{"compound": "InGa2NAsP", "space_group": "Pm", "system": "on the lattice of InAl2NAsP", "method": "DFT (r2SCAN)", "reflectivity at 589 nm [%]": 28.68, "real refractive index (589 nm)": 3.266, "extinction coefficient k at 589 nm": 0.345, "real refractive index (193 nm)": 1.728, "extinction coefficient k at 193 nm": 2.451}
{"compound": "BaAu2Al2", "space_group": "I4/mmm", "system": "at 0.5 GPa", "method": "DFT-PBEsol", "reflectivity at 589 nm [%]": 66.93, "real refractive index (589 nm)": 1.584, "extinction coefficient k at 589 nm": 3.533, "real refractive index (193 nm)": 0.897, "extinction coefficient k at 193 nm": 1.800}